[mBEEF] SnGe₅S₆ [P2/m]: calculated energy band gap = 0.00 eV
[r2SCAN+D3(BJ)] C₁₈H₄Cl₄As₄S₄ [P1̄], at 0.5 GPa: largest H–ligand distance in the first coordination shell = 1.083 Å, volumetric strain = -3.786 %
[PET-OMAD-S+D3(BJ) (machine-learned potential)] C₂₈H₂₀F₄N₆ [P2₁/m]: lowest optical-branch frequency at the BZ center (negative for an imaginary mode) = 12.31 cm⁻¹
[r²SCAN] PbCr₂O₅ (lead chromium oxide) [P2₁/m] (remark: not the ground state): vt (polycrystal) = 2.581 km/s, Debye temperature derived from elastic moduli = 362.1 K
[GGA-PBEsol] tetragonal PbBi₂Ta₂O₉: calculated lowest direct band-gap energy E_dir = 2.692 eV
[r²SCAN] intermetallic V₆PdSn [P3]: formation energy per atom = -0.10 eV per atom
[GGA-PBEsol] Hf₃SSe₃Te₂ [Cm]: mean density of states in a window of roughly ±0.2 eV centred on EF = 0.104 states/eV per atom
[evGW@r2SCAN] In₂GaBNP₃ [P1], -2% biaxial strain in the (010) plane: calculated lowest direct band-gap energy E_dir = 0.629 eV